| formula | symmetry | case | theory | remark | result |
|---|---|---|---|---|---|
| LuO₂ | C2/m | - | HSE06+BSE | doubtful | ground-state direct-exciton binding energy 1.985 eV; energy of the lowest optically active exciton 3.957 eV; RI at 589 nm (incl. excitons) 1.997 |
| ordered SrSe₀.₅Te₀.₅ | R-3m | - | LDA | - | average volume per atom 32 Å³ per atom |
| Fe₂Pd₄CuPt | Cmmm | at 8 GPa | PBEsol | - | average volume per atom 13 Å³ per atom |
| In2Ga3As5 | I-4m2 | - | SevenNet-l3i5 (machine-learned potential) | - | average volume per atom 26 Å³ per atom |
| YSO | Cmce | - | HISS | - | calculated lowest direct bandgap 3.649 eV |
| Be₃Hg₂ZnS₆ | P3m1 | - | PET-OMAD-S (machine-learned potential) | - | lowest zone-centre optic mode frequency (negative when imaginary) 23.69 1/cm |
| TaHfC₂ | R3m | - | SevenNet-0 (machine-learned potential) | - | elastic stiffness coefficient c44 97.04 GPa; Poisson's ratio (Voigt–Reuss–Hill average) 0.310; isotropic aggregate VP 5.682 km s⁻¹; vt (polycrystal) 2.982 km s⁻¹; elastic Debye temperature θD 432.6 K |
| Hf2Ta2CN3 | P3m1 | - | HISS | - | calculated VBM–CBM gap 0.0 eV |